Relaxed structures from a DFT study of SiHI2 adsorbed on Ni/Si-terminated NiSi(111) precovered with 1.9 acac per nm²

They can include metastable forms and reference structures, such as a clean host or a free molecule. Learned potentials proposed many of the starting structures, and made any amorphous part.

A slab (C15H22I2Ni56O6Si65), relaxed in rev-vdW-DF2 with the first 68 atoms held:
166
Lattice="12.7812 0 0 -2.3901 12.0786 0 0 0 25" pbc="T T F"
Si 12.391 1.375 6
Si 5.402 4.395 6
Si 11.195 7.415 6
Si 4.207 10.434 6
Ni 7.761 0.351 6.214
Ni 0.773 3.371 6.214
Ni 6.566 6.391 6.214
Ni -0.422 9.41 6.214
Si 2.795 2.331 6.349
Si 8.588 5.351 6.349
Si 1.6 8.37 6.349
Si 7.393 11.39 6.349
Si 8.068 2.721 6.425
Si 1.08 5.741 6.425
Si 6.873 8.76 6.425
Si -0.115 11.78 6.425
Ni 10.09 1.681 6.56
Ni 3.102 4.701 6.56
Ni 8.895 7.721 6.56
Ni 1.907 10.74 6.56
Si 5.46 0.657 6.774
Si 11.253 3.677 6.774
Si 4.265 6.697 6.774
Si 10.058 9.716 6.774
Ni 4.741 2.824 7.511
Ni 10.534 5.844 7.511
Ni 3.546 8.863 7.511
Ni 9.339 11.883 7.511
Ni 1.213 1.257 7.78
Ni 7.007 4.277 7.78
Ni 0.018 7.296 7.78
Ni 5.811 10.316 7.78
Si 7.483 0.404 8.517
Si 0.494 3.424 8.517
Si 6.288 6.443 8.517
Si -0.701 9.463 8.517
Ni 8.646 2.4 8.731
Ni 1.658 5.42 8.731
Ni 7.451 8.439 8.731
Ni 0.463 11.459 8.731
Si 10.668 1.36 8.866
Si 3.16 1.75 8.942
Si 3.68 4.379 8.866
Si 8.953 4.77 8.942
Si 9.473 7.399 8.866
Si 1.965 7.789 8.942
Si 2.485 10.419 8.866
Si 7.758 10.809 8.942
Ni 5.182 0.71 9.077
Ni 10.975 3.73 9.077
Ni 3.987 6.749 9.077
Ni 9.78 9.769 9.077
Si 6.345 2.706 9.291
Si -0.643 5.725 9.291
Si 5.15 8.745 9.291
Si -1.838 11.765 9.291
Ni -0.167 1.853 10.028
Ni 5.627 4.873 10.028
Ni -1.362 7.892 10.028
Ni 4.432 10.912 10.028
Ni 9.087 0.286 10.296
Ni 2.099 3.305 10.296
Ni 7.892 6.325 10.296
Ni 0.903 9.345 10.296
Si 8.368 2.453 11.033
Si 1.38 5.472 11.033
Si 7.173 8.492 11.033
Si 0.185 11.512 11.033
Ni 9.541 4.467 11.242
Ni 8.348 10.502 11.236
Ni 3.72 1.447 11.265
Ni 2.544 7.499 11.266
Si 5.729 0.377 11.399
Si 11.039 0.774 11.437
Si 11.579 3.403 11.394
Si 4.055 3.79 11.45
Si 4.556 6.41 11.424
Si 9.841 6.833 11.43
Si 10.364 9.438 11.424
Si 2.849 9.85 11.402
Ni 4.873 8.753 11.546
Ni 6.081 2.72 11.56
Ni -0.923 5.748 11.557
Ni -2.116 11.788 11.573
Si 7.256 4.732 11.728
Si 1.43 1.745 11.832
Si 0.255 7.751 11.784
Si 6.069 10.76 11.792
Ni 7.649 0.868 12.574
Ni 0.723 3.927 12.642
Ni 6.431 6.947 12.671
Ni -0.551 9.979 12.691
Ni 9.926 2.352 12.77
Ni 2.988 5.359 12.828
Ni 8.757 8.389 12.812
Ni 1.753 11.384 12.827
Si 3.437 1.354 13.647
Si 9.225 4.416 13.627
Ni 10.335 6.487 13.63
Si 2.189 7.393 13.641
Ni 3.353 9.433 13.56
Si 8.057 10.456 13.62
Ni 11.523 0.472 13.658
Ni 4.679 3.364 13.66
Si 11.817 2.853 13.921
Ni 6.927 4.686 13.892
Si -0.503 5.424 13.944
Si 6.798 2.474 14.003
Ni -0.121 7.668 13.963
Si 5.386 8.465 14.048
Ni 5.734 10.692 13.983
Si -1.555 11.595 14.036
Si 3.692 11.737 13.958
Ni 1.069 1.759 14.095
Si 4.894 5.655 14.077
Si 10.639 8.777 14.077
Si 9.304 0.65 14.194
Si 2.502 3.675 14.225
Si 8.138 6.688 14.206
Si 1.174 9.664 14.25
O 5.288 7.902 15.632
O -1.532 11.024 15.613
O 8.692 1.194 15.666
C 7.312 1.583 15.718
C 6.335 0.337 15.788
H 0.833 1.621 15.759
O 8.005 7.056 15.843
C 10.78 9.677 15.841
C 4.995 6.503 15.856
O 1.065 10.015 15.907
O 5.515 10.666 16.028
H 2.851 6.822 16.11
Si 1.639 2.917 16.223
H 8.737 10.354 16.165
H 5.396 0.669 16.255
C -0.961 8.89 16.582
C 4.605 11.336 16.555
C 6.093 5.864 16.662
C 7.402 6.192 16.722
C 3.702 6.384 16.652
C 0.366 9.146 16.71
C 9.513 9.77 16.683
H 7.817 3.356 16.804
C 7.162 2.485 16.926
H 3.471 5.325 16.852
H 9.104 8.776 16.9
H 6.123 2.831 17.027
H -1.361 8.118 17.247
H 9.212 5.193 17.309
H 5.754 5.128 17.395
I -0.107 4.225 17.458
H 2.207 8.372 17.497
H 3.816 6.9 17.62
H 9.752 10.291 17.626
H 7.46 1.957 17.849
C 8.354 5.713 17.772
C 1.187 8.593 17.831
I 3.161 1.876 17.899
H 3.125 10.878 18.004
C 4.212 11.057 17.97
H 8.764 6.583 18.311
H 0.733 7.687 18.255
H 4.757 10.189 18.359
H 7.869 5.049 18.497
H 1.257 9.347 18.634
H 4.406 11.942 18.598

A slab (C15H22I2Ni56O6Si65), relaxed in rev-vdW-DF2 with the first 68 atoms held:
166
Lattice="12.7812 0 0 -2.3901 12.0786 0 0 0 25" pbc="T T F"
Si 12.391 1.375 6
Si 5.402 4.395 6
Si 11.195 7.415 6
Si 4.207 10.434 6
Ni 7.761 0.351 6.214
Ni 0.773 3.371 6.214
Ni 6.566 6.391 6.214
Ni -0.422 9.41 6.214
Si 2.795 2.331 6.349
Si 8.588 5.351 6.349
Si 1.6 8.37 6.349
Si 7.393 11.39 6.349
Si 8.068 2.721 6.425
Si 1.08 5.741 6.425
Si 6.873 8.76 6.425
Si -0.115 11.78 6.425
Ni 10.09 1.681 6.56
Ni 3.102 4.701 6.56
Ni 8.895 7.721 6.56
Ni 1.907 10.74 6.56
Si 5.46 0.657 6.774
Si 11.253 3.677 6.774
Si 4.265 6.697 6.774
Si 10.058 9.716 6.774
Ni 4.741 2.824 7.511
Ni 10.534 5.844 7.511
Ni 3.546 8.863 7.511
Ni 9.339 11.883 7.511
Ni 1.213 1.257 7.78
Ni 7.007 4.277 7.78
Ni 0.018 7.296 7.78
Ni 5.811 10.316 7.78
Si 7.483 0.404 8.517
Si 0.494 3.424 8.517
Si 6.288 6.443 8.517
Si -0.701 9.463 8.517
Ni 8.646 2.4 8.731
Ni 1.658 5.42 8.731
Ni 7.451 8.439 8.731
Ni 0.463 11.459 8.731
Si 10.668 1.36 8.866
Si 3.16 1.75 8.942
Si 3.68 4.379 8.866
Si 8.953 4.77 8.942
Si 9.473 7.399 8.866
Si 1.965 7.789 8.942
Si 2.485 10.419 8.866
Si 7.758 10.809 8.942
Ni 5.182 0.71 9.077
Ni 10.975 3.73 9.077
Ni 3.987 6.749 9.077
Ni 9.78 9.769 9.077
Si 6.345 2.706 9.291
Si -0.643 5.725 9.291
Si 5.15 8.745 9.291
Si -1.838 11.765 9.291
Ni -0.167 1.853 10.028
Ni 5.627 4.873 10.028
Ni -1.362 7.892 10.028
Ni 4.432 10.912 10.028
Ni 9.087 0.286 10.296
Ni 2.099 3.305 10.296
Ni 7.892 6.325 10.296
Ni 0.903 9.345 10.296
Si 8.368 2.453 11.033
Si 1.38 5.472 11.033
Si 7.173 8.492 11.033
Si 0.185 11.512 11.033
Ni 8.324 10.507 11.248
Ni 3.75 1.45 11.261
Ni 9.514 4.477 11.281
Ni 2.549 7.49 11.261
Si 5.76 0.378 11.409
Si 11.538 3.392 11.388
Si 4.046 3.793 11.447
Si 4.554 6.407 11.417
Si 9.838 6.841 11.383
Si 10.342 9.457 11.386
Si 2.855 9.832 11.43
Si 11.048 0.768 11.461
Ni -0.924 5.736 11.534
Ni 6.065 2.717 11.569
Ni 4.872 8.756 11.566
Ni -2.095 11.799 11.567
Si 1.472 1.712 11.732
Si 7.213 4.75 11.831
Si 0.272 7.728 11.815
Si 6.043 10.79 11.822
Ni 0.71 3.875 12.525
Ni -0.528 9.92 12.575
Ni 7.64 0.935 12.684
Ni 6.442 6.962 12.67
Ni 9.959 2.354 12.815
Ni 2.938 5.315 12.825
Ni 8.76 8.389 12.808
Ni 1.731 11.367 12.793
Ni 10.34 6.396 13.531
Si 9.164 4.368 13.644
Ni 3.354 9.456 13.646
Si 8.058 10.442 13.631
Ni 11.656 0.381 13.664
Si 3.388 1.353 13.652
Ni 4.546 3.422 13.669
Si 2.248 7.389 13.655
Ni 1.07 1.666 13.886
Si -0.508 5.3 13.875
Si 10.704 8.705 13.933
Si 11.889 2.768 13.966
Si 4.809 5.776 13.995
Ni -0.072 7.569 14.015
Si 5.495 8.595 14.041
Si -1.375 11.53 14.02
Si 3.633 11.775 13.951
Si 6.627 2.511 14.111
Ni 6.877 4.759 14.089
Ni 5.729 10.821 14.059
Si 9.454 0.668 14.201
Si 8.214 6.709 14.206
Si 1.112 9.649 14.207
Si 2.294 3.591 14.269
O 5.644 7.936 15.591
C 6.257 0.446 15.738
O 6.714 1.811 15.654
O 0.48 10.167 15.686
C -0.891 10.596 15.731
C 5.098 6.615 15.759
C 10.907 9.361 15.782
O 9.323 0.819 15.894
O 8.16 6.839 15.907
O -0.4 7.528 16.062
C 4.95 11.536 16.126
C 6.12 5.581 16.184
H 9.958 9.704 16.217
H 4.274 1.013 16.347
C 7.485 5.709 16.33
C 6.306 11.735 16.292
H 3.155 7.353 16.353
Si 1.477 4.082 16.482
H 9.281 4.566 16.606
H 5.679 4.687 16.639
C -1.294 8.242 16.561
H 4.561 10.613 16.567
H 8.152 10.698 16.593
C 5.093 0.37 16.701
H 1.99 0.307 16.84
C 3.968 6.73 16.759
H 2.32 11.422 16.793
H 1.297 5.514 16.864
C -1.051 11.505 16.939
H 3.571 5.748 17.035
H -2.089 11.863 17.02
C 8.322 4.75 17.114
C 7.176 10.816 17.09
I 12.045 3.094 17.205
H 6.713 9.83 17.229
H 7.805 3.794 17.271
H 5.403 0.734 17.696
H 4.345 7.209 17.68
H 9.904 7.7 17.852
C 10.979 7.938 17.934
H -0.775 10.98 17.869
H 8.559 5.201 18.094
H 7.368 11.28 18.074
I 3.053 3.187 18.219
H -1.264 7.088 18.371
H -1.719 8.824 18.583

A slab (C15H22I2Ni56O6Si65), relaxed in rev-vdW-DF2 with the first 68 atoms held:
166
Lattice="12.7812 0 0 -2.3901 12.0786 0 0 0 25" pbc="T T F"
Si 12.391 1.375 6
Si 5.402 4.395 6
Si 11.195 7.415 6
Si 4.207 10.434 6
Ni 7.761 0.351 6.214
Ni 0.773 3.371 6.214
Ni 6.566 6.391 6.214
Ni -0.422 9.41 6.214
Si 2.795 2.331 6.349
Si 8.588 5.351 6.349
Si 1.6 8.37 6.349
Si 7.393 11.39 6.349
Si 8.068 2.721 6.425
Si 1.08 5.741 6.425
Si 6.873 8.76 6.425
Si -0.115 11.78 6.425
Ni 10.09 1.681 6.56
Ni 3.102 4.701 6.56
Ni 8.895 7.721 6.56
Ni 1.907 10.74 6.56
Si 5.46 0.657 6.774
Si 11.253 3.677 6.774
Si 4.265 6.697 6.774
Si 10.058 9.716 6.774
Ni 4.741 2.824 7.511
Ni 10.534 5.844 7.511
Ni 3.546 8.863 7.511
Ni 9.339 11.883 7.511
Ni 1.213 1.257 7.78
Ni 7.007 4.277 7.78
Ni 0.018 7.296 7.78
Ni 5.811 10.316 7.78
Si 7.483 0.404 8.517
Si 0.494 3.424 8.517
Si 6.288 6.443 8.517
Si -0.701 9.463 8.517
Ni 8.646 2.4 8.731
Ni 1.658 5.42 8.731
Ni 7.451 8.439 8.731
Ni 0.463 11.459 8.731
Si 10.668 1.36 8.866
Si 3.16 1.75 8.942
Si 3.68 4.379 8.866
Si 8.953 4.77 8.942
Si 9.473 7.399 8.866
Si 1.965 7.789 8.942
Si 2.485 10.419 8.866
Si 7.758 10.809 8.942
Ni 5.182 0.71 9.077
Ni 10.975 3.73 9.077
Ni 3.987 6.749 9.077
Ni 9.78 9.769 9.077
Si 6.345 2.706 9.291
Si -0.643 5.725 9.291
Si 5.15 8.745 9.291
Si -1.838 11.765 9.291
Ni -0.167 1.853 10.028
Ni 5.627 4.873 10.028
Ni -1.362 7.892 10.028
Ni 4.432 10.912 10.028
Ni 9.087 0.286 10.296
Ni 2.099 3.305 10.296
Ni 7.892 6.325 10.296
Ni 0.903 9.345 10.296
Si 8.368 2.453 11.033
Si 1.38 5.472 11.033
Si 7.173 8.492 11.033
Si 0.185 11.512 11.033
Ni 2.565 7.487 11.202
Ni 3.733 1.442 11.261
Ni 9.521 4.488 11.283
Ni 8.334 10.492 11.263
Si 5.742 0.368 11.417
Si 11.04 0.776 11.403
Si 11.558 3.412 11.389
Si 4.054 3.791 11.417
Si 4.574 6.423 11.393
Si 9.832 6.855 11.39
Si 10.359 9.446 11.414
Si 2.854 9.836 11.436
Ni -2.119 11.788 11.536
Ni 6.068 2.71 11.555
Ni -0.902 5.766 11.583
Ni 4.868 8.763 11.561
Si 1.446 1.725 11.823
Si 7.207 4.754 11.825
Si 0.279 7.758 11.8
Si 6.051 10.778 11.829
Ni 0.727 3.876 12.591
Ni -0.517 9.969 12.56
Ni 7.626 0.921 12.689
Ni 6.443 6.973 12.687
Ni 9.925 2.336 12.757
Ni 2.939 5.339 12.788
Ni 1.729 11.334 12.848
Ni 8.837 8.406 12.878
Ni 11.591 0.389 13.576
Si 3.434 1.353 13.629
Ni 4.591 3.412 13.626
Si 9.116 4.342 13.633
Ni 10.287 6.39 13.56
Si 2.374 7.417 13.555
Ni 3.359 9.466 13.662
Si 8.026 10.42 13.661
Si 11.847 2.652 13.939
Si -0.858 4.998 13.903
Si 4.821 5.762 13.949
Ni 0.037 7.132 13.94
Si 10.952 8.581 13.94
Si -1.505 11.522 13.947
Si 3.642 11.764 13.957
Ni 1.115 1.683 14.099
Si 6.628 2.471 14.139
Ni 6.866 4.726 14.088
Si 5.455 8.554 14.104
Ni 5.718 10.781 14.066
Si 9.421 0.66 14.177
Si 2.421 3.67 14.222
Si 8.172 6.722 14.229
Si 1.063 9.494 14.162
O -1.653 10.863 15.499
C 6.265 0.397 15.749
O 6.652 1.786 15.694
C 5.031 6.513 15.743
O 5.525 7.865 15.658
C -1.401 9.463 15.667
O 9.304 0.883 15.862
H 1.122 1.549 15.862
O 8.085 6.801 15.927
O 0.392 7.021 15.939
C 0.159 9.371 15.928
C 6.069 5.498 16.172
C 4.996 11.534 16.153
H 4.212 0.772 16.316
Si 1.495 3.035 16.262
C 7.43 5.653 16.325
H 3.066 7.184 16.265
C 6.339 11.801 16.321
H 9.228 4.512 16.589
H 5.646 4.589 16.611
C 0.52 8.095 16.569
H 9.487 9.051 16.623
H 0.411 10.234 16.568
H 4.65 10.607 16.619
H 8.236 10.865 16.615
C 5.089 0.222 16.687
C 3.829 6.501 16.664
H 3.389 5.497 16.751
C 10.559 8.963 16.844
H 2.432 11.235 16.765
H 10.758 7.898 17.041
C 8.277 4.704 17.111
C 7.263 10.944 17.123
H 7.764 3.749 17.288
I -0.642 3.877 17.286
H 6.847 9.943 17.299
H 5.335 0.601 17.692
H 4.122 6.844 17.672
H 10.779 9.553 17.751
C 1.013 8.065 17.982
H 8.527 5.174 18.079
H 1.901 8.712 18.078
H 7.451 11.441 18.091
I 2.988 2.782 18.262
H 1.259 7.042 18.29
H 0.244 8.487 18.648
